Task: estimate the HSE06-D3(BJ)//r2SCAN+rVV10 result for the reaction O-H* + Si2Cl6 + H2O → O-Si(SiCl3)Cl2* + HCl + H2O (first ligand exchange; SiCl3 = trichlorosilyl) on SiO$_2$(101) (α-cristobalite, 4.9 single silanols/nm²) (1.63 nm² supercell) (remark: r2SCAN+rVV10 missed its lab check on barriers).
Answer: activation energy from the adsorbed state 0.57 eV, saddle-point energy relative to the reactant asymptote -0.89 eV, reverse activation barrier E$_a$,r with respect to the adsorbed products 0.72 eV and overall energy barrier including desorption (largest rise from any state to a subsequent one) 0.95 eV

Q: What does r2SCAN on HSE06 geometries give for Sc on Hf's site next to Zr on Hf's site in monoclinic HfO2 (P21/c) (charge +1, spin 1, about C1 symmetry, nucleus: O with 3 Hf at 2.04 to 2.21 Å, 2.63 Å from the atom with the most spin)?
A: The ¹⁷O NQCC is -1.82 MHz and the Voronoi atomic spin population ρ is 0.101 electrons.

Q: What does RPBE on rescaled r2SCAN geometries give for S migration by the interstitial mechanism in AuAl2 (Fm-3m) (at rest S takes a site of Au and pushes that atom out) (remark: not checked against measurements; the lowest interstitial has a host atom off its site, which may take a high barrier to reach; in the undisturbed crystal it would dissolve less, bind to vacancies more strongly and perhaps move faster)?
A: The migration energy for three-dimensional diffusion excluding zero-point energy is 0.55 eV and the activation energy for three-dimensional migration including r2SCAN zero-point energy is 0.56 eV.

Task: estimate the r2SCAN+rVV10 result for the band of the rock of CH3 bonded to three Ru (the higher in wavenumber of 2 such; one mode per cell) at the reacting site after the step InMe3 → InMe2* + Me* on bare Ru(0001) (1.0 nm² cell) (remark: not checked against measurements; the product may have lower forms).
Answer: integrated IR absorption intensity per cell, polarised along the surface normal 0.0 km/mol

Q: What does PBE0-D3(BJ)/SMD//B3LYP-D4 give for the aqueous cleavage of the Si-O bond of Si(OH)3-OSi(OH)2F (a cluster model of SiO2) by water (3 further explicit waters, in pure water, associative path) (remark: this method missed its lab check)?
A: The Gibbs free energy of the reactant complex relative to the separated reactants at 25 °C is -8.1 kJ/mol, the relative Gibbs energy of TS1 (Si-O formation, 25 °C, separated reactants taken as zero) is 50.2 kJ/mol, the free energy of intermediate 1 (adduct) at 25 °C with respect to the separated reactants is 48.7 kJ/mol, the Gibbs free energy change from the separated reactants to the second intermediate, an adduct, at 25 °C is 70.0 kJ/mol and the Gibbs free energy of the product complex relative to the separated reactants at 25 °C is 8.0 kJ/mol.

Q: What does HSE06 give for a Ga vacancy near the interface of Si$_3$N$_4$ on polar Al$_{0.25}$Ga$_{0.75}$N (IF 1, metal-face (0001) Al$_{0.25}$Ga$_{0.75}$N against Si$_3$N$_4$, depth 5.8 Å in Al$_{0.25}$Ga$_{0.75}$N, NN: 4 N) (remark: one site in one model)?
A: The total spin magnetization in charge state 0 is 3 Bohr magnetons, the d$_{min}$(N–N) across the vacancy, q = 0 is 3.43 Å and the Hirshfeld spin moment of the N atom carrying the most spin, charge state 0 is 0.73 Bohr magnetons.

Q: What does HSE06 ΔSCF on r2SCAN geometries give for La on Zr's site next to N on O's site in HfZrO4 (Pc) (polar orthorhombic phase, Hf and Zr in alternate (001) planes, charge +2, on the O site with 2 Hf at 2.04 to 2.13 Å and 1 Zr at 2.17 Å, atom: N with 2 O at 1.47 to 1.48 Å, 2 Hf at 2.12 to 2.28 Å and 1 La at 3.20 Å, part of the defect) (remark: such values missed their lab check)?
A: The N 1s core-level binding energy shift relative to substitutional N on the O site in charge state -1 is 6.37 eV.

Q: What does rev-vdW-DF2 give for the reaction Mo(PhEt)2* → Mo(PhEt)* + PhEt* on Mo(111) (PhEt: ethylbenzene) (remark: this method missed its lab check; an adsorbate's ring lies on the surface, and has nearly left its metal)?
A: The transition-state energy relative to the adsorbed reactant is 0.15 eV.

Task: estimate the LDA on r2SCAN+rVV10 geometries result for an antipolar o-ZrO$_2$ (001) film (Pbca, freestanding, 6 cation layers thick) (2 adsorbed H$_2$O per face per 53 Å² surface unit cell, indices based on a 10.1 × 5.3 × 5.1 Å unit cell) (remark: the same calculation in r2SCAN+rVV10 missed its lab check; the bare film is only metastable).
Answer: ΔE per adsorbed H$_2$O with respect to the clean film (negative when adsorption is favored) -2.416 eV

Q: What does r2SCAN on HSE06 geometries give for substitutional Mg adjacent to a monovacancy in cubic diamond (C) (charge -3, spin 1/2, about Ci symmetry, nucleus: C with 4 C at 1.53 to 1.55 Å, 2.42 Å from the atom with the most spin, mean of 4 alike)?
A: The Voronoi atomic spin population ρ is 0.013 electrons.

Q: What does PBEsol on rescaled r2SCAN geometries give for an additional N atom in a-W$_{36}$Si$_{14}$N$_{50}$ (in one cell, at the most stable site, with nearby atoms Si 1.77, W 2.09, W 2.29, W 2.32 Å away, without zero-point energy) (remark: not checked against measurements; a learned potential made the glass)?
A: The solution energy E$_s$ per dissolved atom at the energetically preferred site, from N$_2$ gas is -1.93 eV.

Task: estimate the TASK on r2SCAN geometries result for InAlP2 (P-4m2) with Zn on 12.5% of the Al sites (1.4×10²¹ cm⁻³) (ordered alloy, periodic array of neutral dopants, at the undoped r2SCAN lattice, no spin-orbit coupling) (remark: the same calculation in HSE06 missed its lab check; the band edge that is followed isn't the host's outermost in this method).
Answer: calculated shift in bandgap energy from the undoped to the doped crystal (host-like band edges) -0.011 eV

Q: What does rev-vdW-DF2 give for SiF$_2$ on Pt(111) (remark: this method missed its lab check on binding energies)?
A: The harmonic free energy of adsorption at 10 Pa and 200 °C is -2.00 eV, the harmonic free energy of adsorption at 10 Pa and 300 °C is -1.74 eV and the harmonic free energy of adsorption at 10 Pa and 400 °C is -1.49 eV.

Q: What does optB88-vdW//rev-vdW-DF2 give for Al(C$_2$H$_5$)$_2$(acac)* → Al(C$_2$H$_5$)$_2$* + acac* over the Al-terminated NiAl(100) slab (acac: acetylacetonate) (remark: this method puts whole depositions too far uphill)?
A: The reaction energy at infinite separation of the adsorbed species is 0.16 eV.

Task: estimate the DD-PBE0 on HSE06 geometries result for a Cl atom occupying a C lattice site adjacent to a vanadium atom occupying a Si lattice site in 4H-SiC (4H polytype, charge +1, spin 3/2, on the quasi-cubic site of C and the quasi-cubic site of Si, about Cs symmetry, nucleus: C with 4 Si at 1.86 to 1.89 Å, 6.65 Å from the atom with the most spin, mean of 2 alike).
Answer: ¹³C isotropic hyperfine parameter a$_{iso}$ 12.2 MHz, ¹³C anisotropic hyperfine parameter b (A∥ = a + 2b) 0.41 MHz and Voronoi atomic spin population ρ 0.016 electrons

Task: estimate the ωB97M-V/SMD//B3LYP-D4 result for Ge-H oxidation of Ge(GeH$_3$)(OH)$_2$-H (Ge cluster model) by H$_2$O$_2$(aq) (explicit solvation by 3 extra waters, 1 molar etchant, oxidation in more than one elementary step) (remark: this method missed its lab check; in ωB97M-V/SMD it lies below a neighboring minimum, so is no barrier from that side).
Answer: ΔG(separated reactants → TS1) for Ge-O formation with 2 H transfers at 25 °C 87.6 kJ/mol

Q: What does HSE06+D3(BJ)//r2SCAN+rVV10 give for a single Nb adatom on bare α-Al2O3(0001) (unreacted with the surface) (remark: the same calculation in r2SCAN+rVV10 missed its lab check)?
A: The binding energy relative to the free atom (positive = bound) is 3.20 eV.

Task: estimate the RPBE result for a N-on-B antisite adjacent to an O atom occupying a N lattice site in h-BN (at the measured lattice, charge -1, Cs symmetry, atom: the defect's O, with 2 B as neighbours).
Answer: highest local vibrational mode (LVM) frequency with only this atom allowed to move 912 cm^-1

Q: What does r2SCAN+rVV10 give for perovskite SrTiO3 with 4 Ba for Sr in 8 formula units (one quasi-random cell, (111) film at -2% biaxial strain, space group Cc) (remark: not checked against measurements; for one orientation of the dopants)?
A: The O contribution to the valence band maximum is 0.99, the fraction of Ti character at the bottom of the conduction band is 0.93 and the fraction of O character at the bottom of the conduction band is 0.05.

Task: estimate the PBEsol ΔSCF on r2SCAN+rVV10 geometries result for a surface Pd atom (bonded to 9 Pd, and to Ti of the adsorbate; level with the adsorbate-free surface's top heavy atom; one of 3 alike) beside the adsorbed product of the step TiCl4 → TiCl3* + Cl* on clean Pd(111) (0.95 nm⁻² coverage) (remark: its lab check passed, but had no case like this; the product may have lower forms).
Answer: E$_B$(Pd 3d5/2) (E$_F$ = 0, calibrated to one experimental line) 335.36 eV and ΔBE(Pd 3d5/2) vs. the substrate peak 0.27 eV

Task: estimate the PBEsol ΔSCF on r2SCAN+rVV10 geometries result for a C atom (bonded to H, O and 2 C) of intact adsorbed iPrOH on clean Cu$_2$O(111) (0.81 nm⁻² coverage) (remark: its lab check passed, but had no case like this; another termination may be more stable; the surface is metastable, as it has a lower form; includes a rearrangement of the slab; less sure, as electrons probably drifted into a level that the hole pulls down).
Answer: BE(C 1s) relative to E$_{vac}$ of the surface prior to adsorption (single-line experimental calibration) 292.22 eV

Q: What does r²SCAN give for an Al atom occupying an Y lattice site adjacent to a Zr atom occupying an Y lattice site in cubic Y$_2$O$_3$ (charge +1, C1 symmetry, local vibrational mode: the 2nd highest of 2 found about its light atoms, mostly of atoms other than the defect's Al) (remark: the structure may be metastable in r2SCAN)?
A: The fraction of the mode's kinetic energy on one O atom 1.82 Å from the defect Al atom is 0.50, the fraction of the mode's kinetic energy on one O atom 1.81 Å from the defect Al atom is 0.15, the mode kinetic energy fraction on the defect Al is 0.10 and the fraction of the mode's kinetic energy on one O atom 1.91 Å from the defect Al atom is 0.09.

Q: What does r2SCAN with HSE06 band edges give for a Cr atom occupying a Mg lattice site in ordered Mg$_{0.125}$Zn$_{0.875}$Se (F$\bar{4}$3m, cubic) (alloy with an ordered atomic arrangement) (remark: less sure for a partly filled d or f shell; a charge may not be stable; the host's gap may be too narrow; this method missed its lab check)?
A: The (1+/2+) level relative to the valence band maximum is 0.19 eV and the (1+/2+) level's depth below the conduction band minimum is 2.31 eV.

Task: estimate the HSE06 on r2SCAN geometries result for an O atom (bonded to 2 Ga and 2 Zn; 3.33 Å from the defect) at an O vacancy (charge +2; the missing O was bonded to 2 Ga and 1 Zn; nearest metals Zn at 2.8 Å, Ga at 2.9 Å, Ga at 3.0 Å, Zn at 3.0 Å and Ga at 3.3 Å) in Ga-Zn-O in the amorphous phase (Ga:Zn at. ratio 1:2) (remark: such values missed their lab check; a learned potential made the glass; includes a lasting rearrangement of the glass).
Answer: nuclear quadrupole coupling constant C_Q of ¹⁷O -3.12 MHz